DFT results

r2SCAN+rVV10 gives one P atom on a free-standing trigonal-prismatic (1H) MoS2 monolayer with one upper-plane S atom exchanged for O (at a site where it displaces an atom of the sheet) (remark: bonds of the sheet break open) a guest z-position relative to the sheet's mid-plane, positive upward of 1.54 Å, an in-plane offset d_∥ relative to the defect center of 0.08 Å, a minimum P(guest)–O(sheet) distance of 1.48 Å and a minimum P(guest)–Mo(sheet) distance of 2.39 Å.
r2SCAN+rVV10 predicts that a surface Ta atom (bonded to H and 10 Ta, and to C and O of the adsorbate; 0.1 Å above the adsorbate-free surface's top heavy atom) beside reacted AlMe2(OiPr) (split into C5H12AlO (on Ta) and H (on Ta)) on clean (110) surface of tantalum (coverage 0.81 per nm²) (remark: other products may be lower) has a Ta–H bond length of 2.26 Å, a minimum Ta–Ta bond length of 2.84 Å, a maximum Ta–Ta bond length of 3.42 Å, a Ta(surface)-C(adsorbate) bond distance of 2.41 Å and a Ta(surface)-O(adsorbate) bond distance of 2.44 Å.